Simulation summary

crystal, symmetry, system, method, remark, CBM effective mass [m_e]
Bi1 Br1 Po1, P3m1, +3% [11-20] uniaxial strain, r²SCAN+D3(BJ), -, 0.14
Mg6 Se1 Te5, C2/m, -, GGA-PBEsol, doubtful, 0.22
O3 P1 Sr1, I4/mmm, -, r²SCAN, -, 0.33
B1 Ga2 N3, Imm2, at p = 2.5 GPa, r²SCAN, -, 0.29
magnesium mercury zinc selenide (MgHgZn3Se5), Imm2, -, r²SCAN, -, 0.12
HfZrPt2AlBi, I-4, +2% uniaxial strain along [001], r²SCAN, -, 0.69
Ca1 Cd1 H1 P1, P6_3mc, (0001) plane strained biaxially by -2%, LDA, -, 0.44
lanthanum tantalum niobium oxide (La2TaNbO8), C2, (100) plane strained biaxially by +1.6%, TASK, -, 2.68